We ran r2SCAN+U on orthorhombic Ba6Mn2O18PdTe3 (space group Immm, orthorhombic) and found that its density is 6.75 g/cm³ and its energy above competing phases is 16 meV/atom.
When monoclinic La2MnO6Pt (space group P2_1/c, monoclinic) is calculated with r2SCAN+U, the density is 8.00 g/cm³.
When cubic Ni3Ta (space group Pm-3m, cubic) is calculated with r²SCAN, the density is 12.21 g/cm³, the energy above competing phases is 176 meV/atom, the cohesive energy is 5.64 eV/atom and the states at Fermi level is 1.69 per eV per atom.
We ran r²SCAN on triclinic F14K4Sb2Sn (space group P-1, triclinic) and found that its density is 3.82 g/cm³, its energy above competing phases is -8 meV/atom and its cohesive energy is 4.00 eV/atom.
We ran GGA-PBE on Ni2Ga (space group P63/mmc) and found that its density is 8.69 g/cm³, its energy above competing phases is 24 meV/atom, its cohesive energy is 4.36 eV/atom and its states at Fermi level is 0.42 per eV per atom.
We ran r²SCAN on Ba2Cu3O4Cl2 (space group I4/mmm) and found that its density is 4.66 g/cm³, its energy above competing phases is -1 meV/atom and its cohesive energy is 4.48 eV/atom.
We ran r²SCAN on monoclinic Cs4Cu4Se5 (space group C2/m, monoclinic) and found that its density is 4.98 g/cm³, its energy above competing phases is 45 meV/atom, its cohesive energy is 3.14 eV/atom and its states at Fermi level is 0.52 per eV per atom.
We ran r²SCAN on tetragonal Co4SnTi2Zr (space group I4/mmm, tetragonal) and found that its density is 7.78 g/cm³, its energy above competing phases is 9 meV/atom, its cohesive energy is 5.05 eV/atom and its states at Fermi level is 0.34 per eV per atom.
When monoclinic Co2Cs3O5 (space group Pm, monoclinic) is calculated with r2SCAN+U, the density is 4.80 g/cm³ and the energy above competing phases is 20 meV/atom.
We ran GGA-PBEsol on monoclinic CdHg2Te4Tl2 (space group Cc, monoclinic) and found that its density is 8.41 g/cm³.
When hexagonal BaGe2 (space group P6/mmm, hexagonal) is calculated with r²SCAN, the density is 5.52 g/cm³, the cohesive energy is 3.80 eV/atom and the states at Fermi level is 0.47 per eV per atom. In experiments on BaGe2 (orthorhombic BaSi2 type, Pnma), the density is 5.14 g/cm³.
We ran r²SCAN on Cs5Fe4S9 (space group Immm) and found that its density is 3.47 g/cm³ and its cohesive energy is 3.72 eV/atom.
When cubic AlEu2O6Si (space group Fm-3m, cubic) is calculated with r²SCAN, the density is 7.48 g/cm³, the cohesive energy is 6.24 eV/atom and the states at Fermi level is 0.874 per eV per atom.
When monoclinic BrI3Ta (space group Cm, monoclinic) is calculated with r2SCAN+rVV10, the density is 6.13 g/cm³, the energy above competing phases is 12 meV/atom and the cohesive energy is 3.49 eV/atom.
We ran r2SCAN+U on Ba2MnCl6 (space group Fm-3m) and found that its density is 3.85 g/cm³ and its energy above competing phases is 79 meV/atom.
We ran r²SCAN on cubic Cu4GdIn (space group F-43m, cubic) and found that its density is 9.34 g/cm³, its cohesive energy is 3.94 eV/atom and its states at Fermi level is 0.03 per eV per atom.